monoclinic Cr<sub>2</sub>NpRb<sub>3</sub>Se<sub>6</sub> [C2/m, #12]
functional: r2SCAN+rVV10
formation energy from the elements: -1.3 eV/atom

tetragonal In<sub>3</sub>SrY<sub>2</sub> [P4/mmm, #123]
functional: r²SCAN
formation energy from the elements: -0.6 eV/atom

Y5Ag2Sb [I4/mcm]
functional: r²SCAN
formation energy from the elements: -0.5 eV/atom

monoclinic C<sub>12</sub>H<sub>8</sub>CoN<sub>4</sub> [C2/c, #15]
functional: r2SCAN+rVV10
formation energy from the elements: 0.1 eV/atom

monoclinic AgAu<sub>2</sub>NSr<sub>6</sub> [P2<sub>1</sub>/c, #14]
functional: r²SCAN
formation energy from the elements: -0.5 eV/atom

Sr2CaPbS4 [P2/m]
functional: r2SCAN+rVV10
formation energy from the elements: -2.0 eV/atom

orthorhombic Cu<sub>3</sub>Zn<sub>9</sub>Zr<sub>2</sub> [Cmcm, #63]
functional: r²SCAN
formation energy from the elements: -0.2 eV/atom

tetragonal BrCl<sub>5</sub>Cs<sub>2</sub>Pt [I4mm, #107]
functional: r2SCAN+rVV10
formation energy from the elements: -1.5 eV/atom